Computed values

[PBE0-D3(BJ)//ωB97X-D3(BJ)] the gas-phase protolysis SiH(CH3)(OH)2 + H2O → SiH(OH)3 + CH4: Δ_rH(298 K) = -107.3 kJ/mol
[PBEsol ΔSCF on r2SCAN+rVV10 geometries] F-covered AlN(0001) (3 F per 4 topmost Al), C atom (in C2H6Ga; bonded to 3 H and Ga) of reacted GaMe3 (split into C2H6Ga (on Al and F) and CH3 (on Al)), coverage = 1.00/nm2 (remark: not checked against measurements; the slab has an unscreened polarization field; other products may be lower): C 1s core-level shift (CLS) referenced to C with 3 H and one Ga as bonded neighbors in the free TMGa molecule = 0.37 eV
[r2SCAN+rVV10//rev-vdW-DF2] the reaction ZrF4* + AlH3* → AlH3F* + ZrF3* on Al-terminated D023-ZrAl3(110) (remark: the same calculation in rev-vdW-DF2 missed its lab check): activation energy relative to the separately adsorbed reactants = 1.39 eV
[DFT (r2SCAN)] Ni-substituting Cu at the [001] symmetric tilt Σ5 (210) grain boundary in CsCl-type NiAl, solute at the Ni site with the most free volume, 1 atom per 0.73 nm² (remark: not checked against measurements): segregation energy relative to a substitutional site in bulk NiAl (negative = favorable segregation) = 0.02 eV
[RPBE] MoPt2-type WPt2 (remark: not checked against measurements): ballistic-limit conductance per cross-sectional area, current crossing the (111) plane = 1.00 ×10¹⁵ S/m², mean ballistic G/A, averaged over all planes = 0.823 ×10¹⁵ S/m²
[RPBE//rev-vdW-DF2] reaction Rh(EtCp)(cod)* → Rh(EtCp)* + cod* on Rh(111) precovered with 10.2 H per nm², 1.57 nm² cell, cod: 1,5-cyclooctadiene (remark: DFT didn't follow the whole path; the clean surface's value is doubtful): change in transition-state energy from the clean surface, with both energies relative to the gas = 0.16 eV
[ωB97M-V//ωB97X-D3(BJ)] gas-phase dissociative ionization e⁻ + Sc(OEt)3 → Sc(OEt)2 + OEt⁺ (rearranged) + 2 e⁻ (remark: not checked against measurements): 0 K thermochemical limit for the reaction = 11.10 eV
[r2SCAN+rVV10] α-quartz SiO2(10-10) with 7.6 vicinal silanols per 100 Å², etch step (*O)2SiF2 + HF(g) → (*O)SiF3 + *OH (HF breaking the Si-O back bond; once the site has reacted with 1 HF), A_cell = 1.31 nm²: length of the new silicon–fluorine bond in the reaction product = 1.59 Å, length of the new oxygen–hydrogen bond in the reaction product = 0.98 Å